Ti4SbN2S in P-6m2, on the lattice of Ti4AsN2S by optB88-vdW -> electronic density of states near the Fermi level (within about 0.2 eV) 0.404 states/eV per atom
ZrMo2S3Te3 in P3m1 by r²SCAN+rVV10 -> electronic density of states near the Fermi level (within about 0.2 eV) 0.375 states/eV per atom, G_VRH 25.06 GPa, isotropic Young's modulus in the Voigt–Reuss–Hill (VRH) scheme 62.09 GPa, second-order elastic constant C11 118.3 GPa, second-order elastic constant C12 21.52 GPa, second-order elastic constant C13 19.42 GPa
ZnCaSr in P4/nmm by r2SCAN -> electronic density of states near the Fermi level (within about 0.2 eV) 1.051 states/eV per atom
Fe2LaP2 in I4/mmm, at 6 GPa by r2SCAN -> electronic density of states near the Fermi level (within about 0.2 eV) 0.652 states/eV per atom
ScLaSbTe in R3m by HSE06 -> electronic density of states near the Fermi level (within about 0.2 eV) 0.380 states/eV per atom, Fermi velocity averaged over the Fermi surface 6.583 10⁵ m/s
Sn2Zn in C2/m by optB86b-vdW -> electronic density of states near the Fermi level (within about 0.2 eV) 0.489 states/eV per atom, Fermi velocity averaged over the Fermi surface 11.00 10⁵ m/s
AlNb2C in R-3m by HSE06 -> electronic density of states near the Fermi level (within about 0.2 eV) 0.438 states/eV per atom, Fermi velocity averaged over the Fermi surface 5.034 10⁵ m/s
BaAs2InS4 in I222 by HISS -> electronic density of states near the Fermi level (within about 0.2 eV) 0.178 states/eV per atom
Zr6PtSb2 in P-62m, +3.6% biaxial strain in the (11-20) plane, other dimensions held by PBEsol -> electronic density of states near the Fermi level (within about 0.2 eV) 0.766 states/eV per atom, E(ε) − E(0) 45.19 meV atom⁻¹, average of the two in-plane principal stresses (tension taken as positive) 8.696 GPa
CuBa in R-3m by rev-vdW-DF2 -> electronic density of states near the Fermi level (within about 0.2 eV) 0.653 states/eV per atom
TiRhPtIn in I-4m2 by vdW-DF3-opt2 -> electronic density of states near the Fermi level (within about 0.2 eV) 0.565 states/eV per atom, Fermi velocity averaged over the Fermi surface 2.195 10⁵ m/s
Zr4O in Pm-3m by r²SCAN+SOC -> electronic density of states near the Fermi level (within about 0.2 eV) 0.689 states/eV per atom
GaZn2Zr in I4/mmm by r²SCAN+SOC -> electronic density of states near the Fermi level (within about 0.2 eV) 0.522 states/eV per atom, Fermi velocity averaged over the Fermi surface 6.085 10⁵ m/s
Mo5Nb in Cmmm by PBEsol -> electronic density of states near the Fermi level (within about 0.2 eV) 0.527 states/eV per atom, G_VRH 116.5 GPa, isotropic Young's modulus in the Voigt–Reuss–Hill (VRH) scheme 304.5 GPa, direction-averaged Drude plasma frequency 7.629 eV, orientation-averaged ρλ product 7.278 10⁻¹⁶ Ω m², νH 0.307
Hf2CN in Pmmn by WC -> electronic density of states near the Fermi level (within about 0.2 eV) 0.190 states/eV per atom
Cu4ZrHf in F-43m by LDA -> electronic density of states near the Fermi level (within about 0.2 eV) 1.344 states/eV per atom
LaTi2MgC in P4/mmm by PBEsol -> electronic density of states near the Fermi level (within about 0.2 eV) 1.255 states/eV per atom, G_VRH 47.48 GPa, isotropic Young's modulus in the Voigt–Reuss–Hill (VRH) scheme 121.6 GPa, second-order elastic constant C11 172.2 GPa, second-order elastic constant C12 82.85 GPa, second-order elastic constant C13 30.19 GPa
Sc3As2S in P-3m1, +3.6% biaxial strain in the (0001) plane, other dimensions held by rSCAN -> electronic density of states near the Fermi level (within about 0.2 eV) 0.332 states/eV per atom
SnNi3N in Pm-3m by HISS (remark: doubtful: the k-mesh, or the interpolation on it, may be too coarse) -> electronic density of states near the Fermi level (within about 0.2 eV) 0.389 states/eV per atom
AuSrO2 in P4/mmm by r2SCAN -> electronic density of states near the Fermi level (within about 0.2 eV) 0.114 states/eV per atom, G_VRH 49.19 GPa, isotropic Young's modulus in the Voigt–Reuss–Hill (VRH) scheme 128.6 GPa, second-order elastic constant C11 295.8 GPa, second-order elastic constant C12 137.4 GPa, second-order elastic constant C13 31.31 GPa
NiPdSr in Imma by PBEsol -> electronic density of states near the Fermi level (within about 0.2 eV) 0.695 states/eV per atom, G_VRH 37.32 GPa, isotropic Young's modulus in the Voigt–Reuss–Hill (VRH) scheme 98.71 GPa, νH 0.322, polycrystalline longitudinal sound velocity 4.266 km s⁻¹, speed of sound (shear waves, polycrystal) 2.184 km s⁻¹
InGa3N3As in Cm by LDA -> electronic density of states near the Fermi level (within about 0.2 eV) 0.067 states/eV per atom
Ru4AlTa in F-43m by HISS -> electronic density of states near the Fermi level (within about 0.2 eV) 0.777 states/eV per atom
AgSr2Ba2 in P4/mmm by HSE06 -> electronic density of states near the Fermi level (within about 0.2 eV) 0.940 states/eV per atom